We ran r2SCAN on Ca₇GeN₆ (Pbcn) and found that its Pugh ratio (K/G) is 1.51, its longitudinal speed of sound is 6.88 km/s, its S-wave velocity V_S is 4.08 km/s, its mean acoustic wave velocity is 4.52 km/s, its Debye temperature T_D is 538 K and its minimum lattice thermal conductivity κ_min is 1.3 W/(m K).
When Y₃RuPd₂ (P4/mmm) is calculated with r2SCAN, the average Y Bader charge is 1.60 e, the average Ru Bader charge is -1.75 e and the average Pd Bader charge is -1.52 e.
When PbCu₂(SeO₃)₂Br₂ (Cmcm) is calculated with r²SCAN+U, the EFG tensor eigenvalue V_zz for Pb is 8.05 ×10²¹ V/m², the electric field gradient asymmetry η at the lead nucleus is 0.80, the EFG tensor eigenvalue V_zz for Cu is -15.0 ×10²¹ V/m², the electric field gradient asymmetry η at the copper nucleus is 0.08, the magnitude of the Cu quadrupole coupling constant is 80.0 MHz and the highest Cu NQR frequency is 40.0 MHz.
We ran r2SCAN on TiNbMn₂ (P4/mmm) and found that its average Ti Bader charge is 1.22 e, its average Nb Bader charge is 0.58 e and its average Mn Bader charge is -0.90 e.